Simulation summary

Q: What does ωB97X-D3(BJ) give for the vapor-phase conversion of WBr5 and Al(CH3)3 into W(CH3)Br4 and Al(CH3)2Br by exchange of ligands?
A: The reacting W-Br bond length in reactant 1 is 2.39 Å, the Mayer bond index for the W-Br bond that reacts in the first reactant is 1.20, the atomic charge of W in the first reactant from Hirshfeld population analysis is 0.39 e, the r(Al-C) for the reacting bond of reactant 2 is 1.96 Å, the Mayer bond order (MBO) of the reactive Al–C bond in the second reactant is 1.05 and the Hirshfeld charge of the aluminum atom in the second reactant is 0.59 e.